According to hybrid DFT (HSE06), S on Si's site next to a vacancy of Si in diamond cubic Si [Fd-3m] (charge +1, spin 1/2, about Cs symmetry, nucleus: Si with 3 Si at 2.34 Å, with the most spin) has a site spin magnetisation (Voronoi-cell integration) of 0.541 electrons, a site-projected net spin of s character (PAW sphere) of 0.036 electrons, a local p-channel spin population (PAW-sphere projection) of 0.179 electrons and a Nd↑ − Nd↓ in the atom's PAW sphere of -0.002 electrons.
According to r²SCAN on HSE06 geometries, interstitial C in 4H-SiC [P63mc] (4H polytype, charge +1, spin 1/2, about C1 symmetry, nucleus: Si with 4 C at 1.82 to 1.87 Å, 1.82 Å from the atom with the most spin) has a site spin magnetisation (Voronoi-cell integration) of 0.019 electrons.
According to PBEsol on HSE06 geometries, a silicon-on-nitrogen antisite complexed with a hydrogen interstitial defect in beta-trisilicon tetranitride [#176] (charge -1, spin 1/2, on the N site with 3 Si at a mean 1.74 Å, about C1 symmetry, nucleus: Si with 4 N at 1.71 to 1.74 Å, 4.75 Å from the atom with the most spin) (remark: this charge is never the stable one) has a site spin magnetisation (Voronoi-cell integration) of 0.010 electrons.
At the r²SCAN on HSE06 geometries level, substitutional yttrium on the hafnium site complexed with a missing oxygen atom in monoclinic hafnium(IV) oxide (charge 0, spin 1/2, on the O site with 3 Hf at a mean 2.08 Å, about C1 symmetry, nucleus: O with 3 Hf at 2.05 to 2.11 Å, 2.11 Å from the atom with the most spin) shows a site spin magnetisation (Voronoi-cell integration) of 0.050 electrons.